| Compound | System | Method | Remark | Equilibrium charge state for E_F = E_VBM of a-Si3N4 [e] | Stable charge state with the Fermi level at the conduction band minimum of a-Si3N4 [e] |
|---|---|---|---|---|---|
| C_i near the SiO2/Si3N4 interface | 1.3 Å into the amorphous SiO2 from interface 2, bonded to 1 N + 1 O + 1 Si at charge +2, bonded to 1 O + 2 Si at charge -2 | TASK | one site in one model; shallow levels aren't counted; the defect moves or rebonds away from this site | 0.00 | -2 |